Calculated properties

Crystal & System & Method & Calculated VBM–CBM gap [eV] \\
\hline
TiSnSe$_4$ & sheet & DFT (PBE) & 0.00 \\